{"compound": "(001)-oriented Ba₂MgO₇Si₂ surface", "space_group": "C2/c, #15", "system": "top layer O, then Ba and SiO", "method": "r2SCAN meta-GGA", "energy of occupied surface states above the valence band maximum [eV]": 0.92, "E_CBM − ESS (lowest unoccupied surface state) [eV]": 0.51, "scalar surface stress ½ Tr f (positive if tensile) [N/m]": 0.7}
{"compound": "(103)-oriented O₅V₂ surface", "space_group": "Pnma, #62", "system": "top layer 2 O (out of VO₂), then O (out of VO₂), O, O, V, V, VO (out of VO₂), V (out of VO₂) and 2 O", "method": "r2SCAN+rVV10", "energy of occupied surface states above the valence band maximum [eV]": 0.86, "E_CBM − ESS (lowest unoccupied surface state) [eV]": 0.15, "scalar surface stress ½ Tr f (positive if tensile) [N/m]": 1.2}
{"compound": "(100)-oriented Ba₂Nb₂O₇ surface", "space_group": "Cmc2₁, #36", "system": "top layer Ba₂Nb₂O₇, then Ba₂Nb₂O₇", "method": "r2SCAN meta-GGA", "energy of occupied surface states above the valence band maximum [eV]": 0.56, "E_CBM − ESS (lowest unoccupied surface state) [eV]": 0.42, "scalar surface stress ½ Tr f (positive if tensile) [N/m]": 0.2}
{"compound": "LaMoO4", "space_group": "Cmcm", "system": "(110) surface, ending in 2 O over Mo", "method": "r2SCAN+U", "energy of occupied surface states above the valence band maximum [eV]": 0.46, "scalar surface stress ½ Tr f (positive if tensile) [N/m]": 1.3}
{"compound": "(210)-oriented H₂LiO₃P surface", "space_group": "Pna2₁, #33", "system": "top layer LiH₃O₂, then O", "method": "r2SCAN meta-GGA", "energy of occupied surface states above the valence band maximum [eV]": 0.31, "scalar surface stress ½ Tr f (positive if tensile) [N/m]": -0.1}
{"compound": "(111)-oriented CrVO4-type InO₄P surface", "system": "top layer half a layer of In, then O", "method": "r2SCAN meta-GGA", "energy of occupied surface states above the valence band maximum [eV]": 1.43, "scalar surface stress ½ Tr f (positive if tensile) [N/m]": -0.7}
{"compound": "(110)-oriented defect chalcopyrite Ga₂Te₄Zn surface", "system": "top layer half a layer of GaTe₂, then Te", "method": "r2SCAN+rVV10", "energy of occupied surface states above the valence band maximum [eV]": 0.26, "scalar surface stress ½ Tr f (positive if tensile) [N/m]": 0.3}
{"compound": "(010)-oriented LaMgO₆SrTa surface", "space_group": "Pc, #7", "system": "top layer O, then O and La", "method": "r2SCAN meta-GGA", "energy of occupied surface states above the valence band maximum [eV]": 0.89, "scalar surface stress ½ Tr f (positive if tensile) [N/m]": 0.6}